Formula, Case, Functional, O-C bond length in the transition state (breaking bond) [Å], "Magnitude of the imaginary vibrational wavenumber at the saddle point, slab kept rigid [cm-1]", net Bader charge of the adsorbate at the transition state [e], ZPE correction to the forward barrier [eV]
the reaction CF3C(O)CO* → CC(CF3)O* + O* on Ir(100), -, rev-vdW-DF2, 1.99, 355, -1.29, -0.06
HCOOH* → CHOH* + O* step on the (0001) facet of Ru precovered with 1.3 COD per nm², "1.59 nm² cell, cod: 1,5-cyclooctadiene", rev-vdW-DF2, 1.81, 281, -0.73, -0.03